DFT results

MACE-MPA-0 (machine-learned potential) predicts that lithium gallate (LiGaO2) (Fd-3m, No. 227) has an energy per atom referenced to the R-3m atomic arrangement of 1.269 meV/atom.

HSEsol predicts that double perovskite AgCl6Rb2Sb has a theoretical smallest direct gap of 3.205 eV.

PBEsol gives MgZn3S4 (P3m1) (remark: doubtful: it includes the strain energy of another functional's geometry) a formation energy per atom of -0.96 eV atom⁻¹.

PET-OMAD-S (machine-learned potential) predicts that Al2BaHfO6 (P4/mmm, No. 123) (under 6 GPa pressure) has a minimum optical phonon frequency ω_min at the Γ point (imaginary modes negative) of -224.1 cm-1.